Crystal  Space group  Functional  Result
rhombohedral Sc2Hf2Co3  R-3m, No. 166  r²SCAN  ρλ product along the least favorable axis 96.2 ×10⁻¹⁶ Ω m²
Mg2Mn3O8  C2/m  r2SCAN+U  C44 106 GPa; C55 51.0 GPa; C66 38.2 GPa; C15 24.4 GPa; C25 -12.1 GPa; C35 -74.2 GPa
tetragonal YPd7Ga2  I4/mmm, No. 139  r²SCAN  imaginary part of the interband dielectric function at 0.5 eV 22; imaginary part of the interband dielectric function at 0.75 eV 44; imaginary part of the interband dielectric function at 1 eV 37; imaginary part of the interband dielectric function at 1.25 eV 24; imaginary part of the interband dielectric function at 1.5 eV 33; imaginary part of the interband dielectric function at 2 eV 26
ScPO4  P63mc  r²SCAN  ΔE(VB1–VB2) 0.00 eV